When K2InGaS4 in C2 (1 + 1 superlattice) is calculated with PET-OMat-S (machine-learned potential), the maximum zone-centre phonon frequency ω<sub>max</sub> of the modelled cell is 355.4 cm^-1.
We ran r2SCAN on tetragonal AlGaTe<sub>2</sub> in P4/nmm, #129 (2/2 superlattice) and found that its calculated E<sub>g</sub> is 0.00 eV.
When hexagonal SrAuSi in P-6m2, #187 is calculated with r2SCAN, the length of lattice vector a is 4.282 angstrom, the c lattice constant is 4.639 angstrom, the density is 7.050 g/cm^3, the average nearest-neighbor distance is 2.778 angstrom and the average bond length from Sr to its 12 closest atoms is 3.390 angstrom.
We ran PBEsol+DMFT on Co10CuPd in P-6m2 (2 + 2 superlattice) and found that its largest paramagnetic-state d-shell local moment at long times is 0.946 Bohr magnetons, its instantaneous d-shell moment (maximum over sites) is 1.665 Bohr magnetons and its mass enhancement m*/m is 2.149.
We ran PET-OMat-S (machine-learned potential) on Ir2SnGe in P-6m2 (3 + 3 superlattice) and found that its mean atomic volume is 18.3 A^3/atom.
When hexagonal AgIn<sub>2</sub> in P6<sub>3</sub>/mmc, #194 is calculated with r2SCAN, the formation energy per atom is 0.00 eV atom⁻¹.
We ran r2SCAN on Ni2BC in Amm2 (1 + 1 superlattice) and found that its average bond length from C to its 2 closest atoms is 1.579 angstrom.
We ran r²SCAN+D3(BJ) on trigonal Zr<sub>2</sub>Sn<sub>2</sub>S<sub>4</sub>Se<sub>3</sub>Te in P3m1, #156 (2/2 superlattice) and found that its formation energy per atom is -1.05 eV atom⁻¹.